Computed values

PBEsol+SOC run on SrAuGe (P6̄m2) finished: DOS near EF (about ±0.2 eV) = 0.440 states/eV per atom
AM05 run on ordered PbS₀.₄Se₀.₆ (I4/mmm), (001) in-plane biaxial strain of -1.5% finished: energy difference ΔE with respect to the unstrained lattice = 6.133 meV/atom, mean biaxial stress (tension positive) = -2.460 GPa
GGA-PBEsol run on Sc₄As₃Se (Pm3̄m) finished: intrinsic resistivity at 300 K = 17.6 μΩ cm
GGA-PBEsol run on MgGeN₂ (R3̄m), -1% uniaxial strain parallel to [112̄0] finished: average volume per atom = 9.4 Å³ per atom